DFT results

With DFT-r2SCAN, we obtain for cubic calcium oxide (CaO2) (Pa-3) an interband spacing to the next-higher band at the electron band edge of 0.00 eV, a minimum energy spacing between the highest and second-highest valence bands near the band edge of 0.00 eV, a m_h* along the lightest direction of 3.06 m_e, a m_h* along the heaviest direction of 3.06 m_e, a magnitude of the exchange splitting of the valence band edge of 0.00 eV and an energy separation between the highest and second-highest valence bands at the VBM k-point of 0.00 eV.
With r²SCAN+rVV10, we obtain for rhombohedral TlInB2O6 (R-3) an interband spacing to the next-higher band at the electron band edge of 4.06 eV, a minimum energy spacing between the highest and second-highest valence bands near the band edge of 0.35 eV, a m_h* along the lightest direction of 1.30 m_e, a m_h* along the heaviest direction of 3.08 m_e, a magnitude of the exchange splitting of the valence band edge of 0.00 eV and an energy separation between the highest and second-highest valence bands at the VBM k-point of 0.66 eV.
Calculations on trigonal AlLaTeO6 (P-31c) with r²SCAN+rVV10 yield an interband spacing to the next-higher band at the electron band edge of 0.34 eV, a minimum energy spacing between the highest and second-highest valence bands near the band edge of 0.00 eV, a m_h* along the lightest direction of 3.92 m_e, a m_h* along the heaviest direction of 4.10 m_e, a magnitude of the exchange splitting of the valence band edge of 0.00 eV and an energy separation between the highest and second-highest valence bands at the VBM k-point of 0.19 eV.
Calculations on orthorhombic lithium magnesium gallium oxide (LiMgGaO3) (Cmc21) with r²SCAN+rVV10 yield an interband spacing to the next-higher band at the electron band edge of 2.30 eV, a minimum energy spacing between the highest and second-highest valence bands near the band edge of 0.05 eV, a m_h* along the lightest direction of 0.87 m_e, a magnitude of the exchange splitting of the valence band edge of 0.00 eV and an energy separation between the highest and second-highest valence bands at the VBM k-point of 0.11 eV.
Calculations on tetragonal Zn2SiO4 (I-42d) with r²SCAN+rVV10 yield an interband spacing to the next-higher band at the electron band edge of 3.94 eV, a minimum energy spacing between the highest and second-highest valence bands near the band edge of 0.02 eV, a m_h* along the lightest direction of 4.24 m_e, a m_h* along the heaviest direction of 8.51 m_e, a magnitude of the exchange splitting of the valence band edge of 0.00 eV and an energy separation between the highest and second-highest valence bands at the VBM k-point of 0.15 eV.
Calculations on GaCl3 (P21/c) with DFT-r2SCAN yield an interband spacing to the next-higher band at the electron band edge of 0.55 eV, a minimum energy spacing between the highest and second-highest valence bands near the band edge of 0.00 eV, a m_h* along the lightest direction of 2.84 m_e, a m_h* along the heaviest direction of 19.33 m_e, a magnitude of the exchange splitting of the valence band edge of 0.00 eV and an energy separation between the highest and second-highest valence bands at the VBM k-point of 0.10 eV.
Calculations on Sn3(SO4)2(SeO4)4 (P-1) with r²SCAN+rVV10 yield an interband spacing to the next-higher band at the electron band edge of 1.54 eV, a minimum energy spacing between the highest and second-highest valence bands near the band edge of 0.00 eV, a m_h* along the lightest direction of 5.22 m_e, a m_h* along the heaviest direction of 15.74 m_e, a magnitude of the exchange splitting of the valence band edge of 0.00 eV and an energy separation between the highest and second-highest valence bands at the VBM k-point of 0.06 eV.
Calculations on PbGaF7 (Imma) with r²SCAN+rVV10 yield an interband spacing to the next-higher band at the electron band edge of 1.20 eV, a minimum energy spacing between the highest and second-highest valence bands near the band edge of 0.00 eV, a m_h* along the lightest direction of 14.81 m_e, a m_h* along the heaviest direction of 24.3 m_e, a magnitude of the exchange splitting of the valence band edge of 0.00 eV and an energy separation between the highest and second-highest valence bands at the VBM k-point of 0.10 eV.
Calculations on triclinic UCoSrBaO6 (P-1) with r²SCAN+U yield an interband spacing to the next-higher band at the electron band edge of 0.00 eV, a smallest vertical gap to the next band up among states near the conduction band edge of 0.00 eV, a magnitude of the exchange splitting of the conduction band edge of 0.00 eV, a m_h* along the lightest direction of 1.22 m_e, a m_h* along the heaviest direction of 3.25 m_e and an energy separation between the highest and second-highest valence bands at the VBM k-point of 0.01 eV.
With r²SCAN+rVV10, we obtain for rutile GeO2 an interband spacing to the next-higher band at the electron band edge of 4.12 eV, a minimum energy spacing between the highest and second-highest valence bands near the band edge of 0.73 eV, a m_h* along the lightest direction of 1.21 m_e, a m_h* along the heaviest direction of 1.84 m_e, a magnitude of the exchange splitting of the valence band edge of 0.00 eV and an energy separation between the highest and second-highest valence bands at the VBM k-point of 0.82 eV.
Calculations on MgGeTeO6 (P42nm) with r²SCAN+rVV10 yield an interband spacing to the next-higher band at the electron band edge of 1.67 eV, a minimum energy spacing between the highest and second-highest valence bands near the band edge of 0.40 eV, a m_h* along the lightest direction of 1.47 m_e, a m_h* along the heaviest direction of 1.93 m_e, a magnitude of the exchange splitting of the valence band edge of 0.00 eV and an energy separation between the highest and second-highest valence bands at the VBM k-point of 0.78 eV.
Calculations on Zn3(BO3)2 (P-1) with r²SCAN+rVV10 yield an interband spacing to the next-higher band at the electron band edge of 2.11 eV, a minimum energy spacing between the highest and second-highest valence bands near the band edge of 0.05 eV, a m_h* along the lightest direction of 2.19 m_e, a m_h* along the heaviest direction of 14.51 m_e, a magnitude of the exchange splitting of the valence band edge of 0.00 eV and an energy separation between the highest and second-highest valence bands at the VBM k-point of 0.29 eV.